DFT results

crystal; method; formation energy from the elements [eV per atom]
CsCl-type ZrCu; DFT (r2SCAN); -0.12